Calculated properties

Compound, System, Theory, Remark, "Bader atomic charge of the Si atom taking part in the reaction, at the transition state [e]", "Bader atomic charge of the Hf atom taking part in the reaction, at the transition state [e]"
amorphous SiO2 with 4.1 OH/nm², "reaction [C2H3O2]* + Hf(NO3)4 → NO3* + [C2H3O2]Hf(NO3)3 at a full inhibitor layer of acetic acid (bound by AcOH + OH* → C2H3O2* + H2O; 3.4 per nm²), less one molecule per cell,, cell footprint 1.45 nm²", r2SCAN+rVV10, one patch of a glass that a learned potential made; the slab has a lower form, 3.33, 2.71